Calculated properties

Calculations on the Rh(hfac)(CO)₂* → Rh(hfac)(CO)* + CO* step on a rhodium(211) surface precovered with 4.5 silicon atoms per nm² (1.78 nm² cell, hfac: hexafluoroacetylacetonate) with harmonic transition-state theory on r2SCAN+rVV10//rev-vdW-DF2 (remark: the same calculation in rev-vdW-DF2 missed its lab check on clean surfaces' barriers; DFT didn't follow the whole path; the slab's lower magnetic state isn't used; may be too fast, as any rise to the separated fragments isn't counted) yield a log10 of the forward rate constant in s⁻¹ (200 °C) of 10.5, a log10 of the forward rate constant in s⁻¹ (300 °C) of 11.0, a log10 of the forward rate constant in s⁻¹ (400 °C) of 11.4 and a log10 of the reaction probability per collision from the gas (300 °C) of 0.0.

With harmonic transition-state theory on RPBE//rev-vdW-DF2, we obtain for IrF₆(ads) → IrF₅(ads) + F(ads) on Ir(211) at a Si precoverage of 3.7 nm⁻² (supercell area of 1.09 nm²) (remark: it may split as it lands; may be too fast, as any rise to the separated fragments isn't counted; further bonds break past the saddle) a log10 of the forward rate constant in s⁻¹ (200 °C) of 13.0, a log10 of the forward rate constant in s⁻¹ (300 °C) of 13.0 and a log10 of the forward rate constant in s⁻¹ (400 °C) of 13.0.

Calculations on the reaction Al(Me-amd)* → Al* + Me-amd* on Co(0001) (Me-amd: N,N'-dimethylacetamidinate) with harmonic transition-state theory on rev-vdW-DF2 (remark: this method missed its lab check on barriers) yield a log10 of the forward rate constant in s⁻¹ (200 °C) of 0.0, a log10 of the forward rate constant in s⁻¹ (300 °C) of 1.9, a log10 of the forward rate constant in s⁻¹ (400 °C) of 3.2 and a log10 of the backward rate constant in s⁻¹ (300 °C, per site at unit coverages) of 10.5.

With harmonic transition-state theory on r2SCAN+rVV10//rev-vdW-DF2, we obtain for the reaction Ni(CH3N(CH3)CH2CHN(CH3)CH3)Cl2* → NiCl2* + CH3N(CH3)CH2CHN(CH3)CH3* on Ni-terminated δ-Ni2Si(100) (axes b < a < c) (remark: the same calculation in rev-vdW-DF2 missed its lab check on barriers) a log10 of the forward rate constant in s⁻¹ (200 °C) of 11.0, a log10 of the forward rate constant in s⁻¹ (300 °C) of 11.3, a log10 of the forward rate constant in s⁻¹ (400 °C) of 11.5 and a log10 of the backward rate constant in s⁻¹ (300 °C, per site at unit coverages) of 7.3.

With harmonic transition-state theory on RPBE//rev-vdW-DF2, we obtain for the reaction Ti(N(CH3)2)3(Cp)* → Ti(CH3NCH2)(N(CH3)2)2(Cp)* + H* on Si-terminated C54-TiSi2(111) precovered with 17.6 Ti per nm² (supercell area of 1.82 nm²) (remark: the program warned about an electronic state; an adsorbed state may be short-lived; may be too fast, as any rise to the separated fragments isn't counted) a log10 of the forward rate constant in s⁻¹ (200 °C) of 7.4, a log10 of the forward rate constant in s⁻¹ (300 °C) of 8.3 and a log10 of the forward rate constant in s⁻¹ (400 °C) of 8.9.

With harmonic transition-state theory on rev-vdW-DF2, we obtain for the dissociation of adsorbed C₂H₅ into adsorbed C₂H₄ and H on Mo/Si-terminated tetragonal MoSi₂(110) (remark: this method missed its lab check on barriers) a log10 of the forward rate constant in s⁻¹ (200 °C) of 7.6, a log10 of the forward rate constant in s⁻¹ (300 °C) of 8.5, a log10 of the forward rate constant in s⁻¹ (400 °C) of 9.1 and a log10 of the backward rate constant in s⁻¹ (300 °C, per site at unit coverages) of 6.2.

With harmonic transition-state theory on rev-vdW-DF2, we obtain for the surface reaction MoO₂Cl* → MoOCl* + O* over Si-terminated Mo₃Si(110) with a preadsorbed O density of 8.9 per nm² (supercell area of 1.35 nm²) (remark: this method missed its lab check on clean surfaces' barriers; the surface itself rearranges; the layer rearranges into a higher form than its reference, and a lower one may exist; the layer has a lower arrangement that the search missed; the barrier may be far too high, as the path may not begin at the reactant's lowest pose) a log10 of the forward rate constant in s⁻¹ (200 °C) of 6.5, a log10 of the forward rate constant in s⁻¹ (300 °C) of 7.6 and a log10 of the forward rate constant in s⁻¹ (400 °C) of 8.4.

Calculations on the reaction Ni(Me-amd)2* → Ni(CH3NC(CH3)NCH2)(Me-amd)* + H* on Al/Ni-terminated NiAl(110) precovered with 12.2 Al per nm² (1.64 nm² cell, Me-amd: N,N'-dimethylacetamidinate) with harmonic transition-state theory on r2SCAN+rVV10//rev-vdW-DF2 (remark: the same calculation in rev-vdW-DF2 missed its lab check on clean surfaces' barriers; the surface itself rearranges; an adsorbed state may be short-lived; may be too fast, as any rise to the separated fragments isn't counted) yield a log10 of the forward rate constant in s⁻¹ (200 °C) of -4.1, a log10 of the forward rate constant in s⁻¹ (300 °C) of -1.0 and a log10 of the forward rate constant in s⁻¹ (400 °C) of 1.1.

With harmonic transition-state theory on r2SCAN+rVV10//rev-vdW-DF2, we obtain for the process Hf(NH₂)Br₄(a) → Hf(HBr)(NH)Br₃(a) at the Hf/N-terminated HfN(100) surface (remark: the same calculation in rev-vdW-DF2 missed its lab check on barriers) a log10 of the forward rate constant in s⁻¹ (200 °C) of -4.7, a log10 of the forward rate constant in s⁻¹ (300 °C) of -1.4, a log10 of the forward rate constant in s⁻¹ (400 °C) of 1.0 and a log10 of the backward rate constant in s⁻¹ (300 °C) of 12.4.

With harmonic transition-state theory on RPBE//rev-vdW-DF2, we obtain for the decomposition of surface-bound Al(CH₃CH(CH₂)CH₃)(Me-amd) to adsorbed Al(CH₃CH(CH₂)CH₃) and adsorbed N,N'-dimethylacetamidinate on the Al/Ru-terminated (110) face of RuAl (Me-amd: N,N'-dimethylacetamidinate) a log10 of the forward rate constant in s⁻¹ (200 °C) of 7.7, a log10 of the forward rate constant in s⁻¹ (300 °C) of 8.5, a log10 of the forward rate constant in s⁻¹ (400 °C) of 9.0 and a log10 of the backward rate constant in s⁻¹ (300 °C, per site at unit coverages) of 6.8.

With harmonic transition-state theory on optB88-vdW//rev-vdW-DF2, we obtain for the reaction RuCl4* + B* → RuCl3* + BCl* on Ru(0001) precovered with 23.6 B per nm² (1.02 nm² cell) (remark: the same calculation in rev-vdW-DF2 missed its lab check on clean surfaces' barriers; the surface itself rearranges; a bond is so stretched that an adsorbate may be little more than its pieces; an adsorbed state may be short-lived; the layer has a lower arrangement that the search missed; the barrier may be far too high, as the path may not begin at the reactant's lowest pose; the search may have missed a lower arrangement of the layer; the barrier may be far too high, as the top wasn't joined to the reactant; the barrier may be too low, as DFT didn't follow the whole path; no saddle, as the path falls straight to the products; may be too fast, as any rise to the separated fragments isn't counted) a log10 of the forward rate constant in s⁻¹ (200 °C, per site at unit coverages) of 6.5, a log10 of the forward rate constant in s⁻¹ (300 °C, per site at unit coverages) of 7.7 and a log10 of the forward rate constant in s⁻¹ (400 °C, per site at unit coverages) of 8.5.

Calculations on the decomposition of adsorbed SiClI₂ to adsorbed SiI₂ and adsorbed Cl on silicon-terminated HfSi(210) (indexed with b < c < a) with harmonic transition-state theory on optB88-vdW//rev-vdW-DF2 (remark: the same calculation in rev-vdW-DF2 missed its lab check on barriers; only an estimate, as no saddle converged) yield a log10 of the forward rate constant in s⁻¹ (200 °C) of 10.7, a log10 of the forward rate constant in s⁻¹ (300 °C) of 11.1, a log10 of the forward rate constant in s⁻¹ (400 °C) of 11.3 and a log10 of the backward rate constant in s⁻¹ (300 °C, per site at unit coverages) of 6.5.

Calculations on the reaction Si2Cl6* → SiCl2SiCl3* + Cl* on Si-terminated TaSi2(10-12) precovered with 2.6 N(CH3)2 per nm² (1.53 nm² cell) with harmonic transition-state theory on rev-vdW-DF2 (remark: this method missed its lab check on clean surfaces' barriers; may be too fast, as any rise to the separated fragments isn't counted) yield a log10 of the forward rate constant in s⁻¹ (200 °C) of 1.5, a log10 of the forward rate constant in s⁻¹ (300 °C) of 3.6, a log10 of the forward rate constant in s⁻¹ (400 °C) of 5.0 and a log10 of the reaction probability per collision from the gas (300 °C, if the layer doesn't block it) of -7.6.

Calculations on hydrogen transfer from CHC* to the Sc/Si-terminated ScSi(010) surface (c < a < b axis convention) to give C2* and H* with harmonic transition-state theory on RPBE//rev-vdW-DF2 yield a log10 of the forward rate constant in s⁻¹ (200 °C) of 3.6, a log10 of the forward rate constant in s⁻¹ (300 °C) of 5.2, a log10 of the forward rate constant in s⁻¹ (400 °C) of 6.3 and a log10 of the backward rate constant in s⁻¹ (300 °C, per site at unit coverages) of 3.7.

With harmonic transition-state theory on optB88-vdW//rev-vdW-DF2, we obtain for the reaction MoO(acac)2(OH)* → MoO(acac)2* + OH* on Mo(111) (acac: acetylacetonate) (remark: the same calculation in rev-vdW-DF2 missed its lab check on barriers; close to its periodic image, so may depend on the cell's size) a log10 of the forward rate constant in s⁻¹ (200 °C) of 10.1, a log10 of the forward rate constant in s⁻¹ (300 °C) of 10.7, a log10 of the forward rate constant in s⁻¹ (400 °C) of 11.2 and a log10 of the backward rate constant in s⁻¹ (300 °C, per site at unit coverages) of 11.0.

With harmonic transition-state theory on r2SCAN+rVV10//rev-vdW-DF2, we obtain for the reaction WOCl4* → WCl4* + O* on Si-terminated tetragonal WSi2(112) precovered with 12.1 O per nm² (1.24 nm² cell) (remark: the same calculation in rev-vdW-DF2 missed its lab check on clean surfaces' barriers; the surface itself rearranges; it may split as it lands; the barrier may be far too high, as the path may not begin at the reactant's lowest pose; the layer rearranges into a higher form than its reference, and a lower one may exist; may include a further rebuilding of the surface; may be too fast, as any rise to the separated fragments isn't counted) a log10 of the forward rate constant in s⁻¹ (200 °C) of -7.8, a log10 of the forward rate constant in s⁻¹ (300 °C) of -4.4 and a log10 of the forward rate constant in s⁻¹ (400 °C) of -2.1.